DFT results

Crystal	Space group	System	Method	Result
B$_2$CoMn	Pmc2$_1$	(102) surface plane	r2SCAN	surface energy σ 1.97 J/m²
OPd$_2$Zr$_4$	Fd-3m	wavelength: 633, thickness: 10	PBEsol	CIELAB yellow-blue coordinate b* -2; C* 5; solar absorption efficiency of a flat surface 45 %; T$_{vis}$ (daylight, 10 nm thick film) 31 %; spectral width of the hyperbolic region 0.00 eV; polarization contrast in reflectance at 633 nm 0 points